{"compound": "wurtzite gallium(III) nitride", "space_group": "P63mc", "system": "Ca-Be pair (Ca(Ga)–Be(Ga)), charge -1, spin 1/2, about C1 symmetry, nucleus: Ga with 4 N at 1.92 to 1.96 Å, 1.96 Å from the atom with the most spin", "method": "PBEsol on HSE06 geometries", "remark": "the sign means little, as η is near 1", "nuclear quadrupole coupling constant (NQCC) of gallium-69 [MHz]": -10.9}